We ran G0W0 from r2SCAN on tetragonal Ag$_{4}$Se$_{5}$Te in No. 87 and found that its lifetime of electrons at 2 eV by G0W0 is 8.5 fs, its inelastic mean free path of electrons at 2 eV by G0W0 is 3.5 nm, its inelastic mean free path of electrons at 5 eV by G0W0 is 1.39 nm, its lifetime of holes at 2 eV by G0W0 is 3.1 fs and its inelastic mean free path of holes at 2 eV by G0W0 is 1.4 nm.

When monoclinic AsGe$_{2}$Te$_{6}$ in No. 15 is calculated with G0W0 from r2SCAN, the lifetime of electrons at 2 eV by G0W0 is 9.2 fs, the inelastic mean free path of electrons at 2 eV by G0W0 is 3.0 nm, the inelastic mean free path of electrons at 5 eV by G0W0 is 0.9 nm, the lifetime of holes at 2 eV by G0W0 is 4.7 fs and the inelastic mean free path of holes at 2 eV by G0W0 is 1.8 nm.

We ran G0W0 from r2SCAN on CrRu3 in P63/mmc and found that its lifetime of electrons at 2 eV by G0W0 is 6.9 fs, its inelastic mean free path of electrons at 2 eV by G0W0 is 1.8 nm, its inelastic mean free path of electrons at 5 eV by G0W0 is 1.4 nm, its lifetime of holes at 2 eV by G0W0 is 5.0 fs and its inelastic mean free path of holes at 2 eV by G0W0 is 1.5 nm.

When cubic CuLi$_{2}$Sn in No. 225 is calculated with G0W0 from r2SCAN, the lifetime of electrons at 2 eV by G0W0 is 10.3 fs, the inelastic mean free path of electrons at 2 eV by G0W0 is 13.2 nm, the inelastic mean free path of electrons at 5 eV by G0W0 is 2.7 nm, the lifetime of holes at 2 eV by G0W0 is 9.5 fs and the inelastic mean free path of holes at 2 eV by G0W0 is 4.6 nm.